{"compound": "cleavage of adsorbed SiH2F into adsorbed SiH2 and one F adatom on the Si-terminated (021) face of TiSi2 in the C49 structure (lattice constants ordered a < c < b)", "method": "rev-vdW-DF2", "F-Si distance in the transition state (breaking bond) [Å]": 1.80, "magnitude of the transition state's imaginary frequency (rigid slab) [cm-1]": 117, "net Bader charge on the adsorbate in the transition state [e]": -0.66, "zero-point correction to the forward barrier [eV]": -0.03}
{"compound": "the reaction SiF3* → SiF2* + F* on Si-terminated CoSi2(111)", "method": "rev-vdW-DF2", "F-Si distance in the transition state (breaking bond) [Å]": 2.44, "magnitude of the transition state's imaginary frequency (rigid slab) [cm-1]": 96, "net Bader charge on the adsorbate in the transition state [e]": -0.62, "zero-point correction to the forward barrier [eV]": -0.03}
{"compound": "the reaction SiF* → F* + Si* on Rh(211)", "method": "rev-vdW-DF2", "F-Si distance in the transition state (breaking bond) [Å]": 2.51, "magnitude of the transition state's imaginary frequency (rigid slab) [cm-1]": 149, "net Bader charge on the adsorbate in the transition state [e]": 0.18, "zero-point correction to the forward barrier [eV]": -0.04}
{"compound": "reaction SiCl2F(a) → SiCl2(a) + F(a) on IrSi(011), Si termination, b < a < c axis convention", "method": "rev-vdW-DF2", "F-Si distance in the transition state (breaking bond) [Å]": 1.92, "magnitude of the transition state's imaginary frequency (rigid slab) [cm-1]": 34, "net Bader charge on the adsorbate in the transition state [e]": -0.12, "zero-point correction to the forward barrier [eV]": -0.02}